First-principles data

| Compound | Symmetry | Method | Electron mean free path at 300 K [nm] |
|---|---|---|---|
| tetragonal HfGeSe | P4/nmm | phonons alone in PBEsol, at 300 K | 20.4 |
| Y3P2Se | Immm | phonons alone in PBEsol, at 300 K | 14.0 |
| hexagonal Hf3Zr3PdBi2 | P-62m | phonons alone in PBEsol, at 300 K | 4.2 |
| hexagonal Ni3ZnGaGe | P-6m2 | phonons alone in PBEsol, at 300 K | 11.0 |
| tetragonal ZrCdIn2 | P4/mmm | phonons alone in PBEsol, at 300 K | 19.6 |
| TaBeB | P-6m2 | phonons alone in PBEsol, at 300 K | 56.8 |
| ThSi2 | P6/mmm | phonons alone in PBEsol, at 300 K | 10.1 |
| cubic Ta2ReTc | Fm-3m | phonons alone in PBEsol, at 300 K | 46.3 |
| trigonal LiAg2 | P-3m1 | phonons alone in PBEsol, at 300 K | 24.6 |
| tetragonal Sr2Pd4P3 | I-4m2 | phonons alone in r2SCAN, at 300 K | 5.8 |
| RbAuZn | P4/nmm | phonons alone in PBEsol, at 300 K | 9.8 |
| orthorhombic CaLaSi2H2 | Amm2 | phonons alone in PBEsol, at 300 K | 8.3 |